DFT results

Within r2SCANh, PdCa₂Se (R3̄m, No. 166) is found to have a calculated band gap of 0.80 eV.
Within r²SCAN, Y₆Ge₁₇ (P6̄2m, No. 189) is found to have a volumetric mass density of 5.70 g cm⁻³, an energy relative to the most stable decomposition products of 97 meV atom⁻¹ and a density of states at the Fermi level of 0.27 per eV per atom.
Within r²SCAN, Nb₁₁Pt₂N₁₀ (R3m, No. 160) is found to have a volume per atom of 11.6 Å^3/atom.
Within r2SCAN, at 300 K with vibrations, W₃Al₂N₆ (P6₃/mcm, No. 193) is found to have an equilibrium volume at 300 K (r2SCAN + phonons) of 9.80 Å^3/atom.
LuHfTaN4 (P21/c) was studied in r²SCAN, where its modulus of rigidity (G) equals 139 GPa and its elastic modulus (E) equals 346 GPa.
Within PBEsol, W₂PdN₃ (P6̄m2, No. 187) is found to have a volume per atom of 10.9 Å^3/atom.
Within HSE06, Na₂MgAl₂SiO₁₂P₂ (I4₁/acd, No. 142) is found to have a calculated band gap of 7.30 eV.
CoYTm₂ (Pnma, No. 62) was studied in r²SCAN (remark: 4f moments left out; the magnetic order is undecided), where its total magnetic moment per atom equals 0.00 μB per atom.